First-principles data

With DFT-PBE, we obtain for a (110) slab of Li$_{3}$Au [Fm$\bar{3}$m] (film thickness 8.8 Å) a WF of 3.2 eV.

With DFT (LDA), we obtain for the (001) surface of B20 CoSi [P213] (6.6 Å film) a WF of 4.7 eV. As measured, CoSi (P213) has a work function of 4.87 eV (polycrystal).

Calculations on a (010) slab of NbMo$_{2}$ [Fmmm] (film thickness 11.3 Å) with DFT-PBEsol yield a WF of 4.6 eV.

With SCAN, we obtain for an ultrathin sheet of ScSbSe$_{2}$Te [R3m] (2 layers thick) (remark: doubtful) a WF of 6.4 eV.

With DFT-PBE, we obtain for a (11$\bar{2}$0) slab of ordered W$_{0.5}$Mo$_{0.5}$N [P6$_{3}$/mmc] (film thickness 7.0 Å) a WF of 4.0 eV.

With DFT (LDA), we obtain for a (110) slab of ordered W$_{0.5}$Mo$_{0.5}$Si$_{2}$ [Cmme] (film thickness 7.8 Å) a WF of 5.0 eV.

Calculations on the (100) surface of ZrTiSi2 [Pmn21] (7.5 Å film) with DFT-PBE yield a WF of 3.7 eV.

Calculations on a (010) slab of VTaO$_{4}$ [Cmmm] (film thickness 13.5 Å) with DFT-PBE yield a WF of 4.8 eV.

With DFT-PBEsol, we obtain for an ultrathin sheet of Ta$_{2}$Sn$_{2}$Se$_{3}$S$_{5}$ a WF of 5.3 eV.

With WC, we obtain for the neutral S vacancy in a sheet of HfSSe (36-atom supercell) (remark: doubtful) a WF of 4.7 eV.

Calculations on the (111) surface of Co [Fm-3m] (14.0 Å film) with DFT (LDA) yield a WF of 5.2 eV. When Co (fcc, Fm-3m) is measured, the work function is 5 eV.

With DFT-PBE, we obtain for a (11$\bar{2}$0) slab of NiCuIn [P3m1] (film thickness 8.7 Å) a WF of 4.4 eV.

With DFT-PBE, we obtain for a (110) slab of PdNiAg$_{2}$ [Pmmm] (film thickness 4.6 Å) a WF of 4.9 eV.

Calculations on a (111) slab of L12 ZnPt$_{3}$ (film thickness 4.5 Å) with RPBE yield a WF of 5.1 eV.

With optB88-vdW, we obtain for a (110)-oriented slab of SrCd (thickness ≈ 11 Å) a WF of 3.1 eV.

With DFT-r2SCAN, we obtain for a (10$\bar{1}$0) slab of RuCu$_{2}$Al$_{6}$ [P$\bar{3}$m1] (film thickness 10.6 Å) a WF of 4.5 eV.